Computed values

At the r²SCAN on HSE06 geometries level, La on Hf's site next to La on Hf's site in monoclinic HfO2 in P21/c (charge -1, spin 1/2, about C1 symmetry, nucleus: O with 3 Hf at 2.06 to 2.13 Å, 2.51 Å from the atom with the most spin) (remark: this charge is never the stable one; in a test radical the isotropic part was over 25% off the all-electron value) shows a ¹⁷O isotropic hyperfine coupling constant of -21.4 MHz and an A_dip(¹⁷O) (A∥ = A_iso + 2A_dip) of -15.9 MHz.